Computed values

Mo at the Σ9 (221)[1-10] symmetric tilt grain boundary in fcc Ir, substituting for Ir, 1.13 solute atoms per nm² by LAK + Landauer transport (remark: the same calculation in r2SCAN missed its lab check on pure metals' clean boundaries; may not be converged) -> segregation-induced change in GB specific resistance 0.052 fΩ m², resistance-area product 0.726 fΩ m², mean electron reflectivity 58.3 %, Landauer conductance per unit cross-sectional area 0.8025 ×10¹⁵ S/m²
H at the Σ9 (114)[1-10] symmetric tilt grain boundary in bcc W, interstitial, 2.35 solute atoms per nm² by LAK + Landauer transport (remark: the same calculation in r2SCAN missed its lab check on pure metals' clean boundaries; may not be converged) -> segregation-induced change in GB specific resistance -0.040 fΩ m², resistance-area product 1.50 fΩ m², mean electron reflectivity 53.5 %, Landauer conductance per unit cross-sectional area 0.3561 ×10¹⁵ S/m²
ruthenium at the symmetric [-111] tilt boundary Σ7 (321) of bcc molybdenum, on Mo sites, solute coverage 5.38 atoms/nm² by r2SCAN + Landauer transport (remark: this method missed its lab check on pure metals' clean boundaries; the solute changed the boundary's structure; may not be converged) -> segregation-induced change in GB specific resistance 0.128 fΩ m², resistance-area product 0.895 fΩ m², mean electron reflectivity 51.6 %, Landauer conductance per unit cross-sectional area 0.5767 ×10¹⁵ S/m²
Co solute at the fcc Cu Σ5 (001) twist boundary, on Cu sites, solute coverage 3.13 atoms/nm² by r2SCAN + Landauer transport (remark: this method missed its lab check on pure metals' clean boundaries; the functionals differ widely on the added resistance; what a magnetic solute adds depends strongly on the functional; may not be converged) -> segregation-induced change in GB specific resistance 0.022 fΩ m², resistance-area product 0.180 fΩ m², mean electron reflectivity 16.6 %, Landauer conductance per unit cross-sectional area 0.9231 ×10¹⁵ S/m²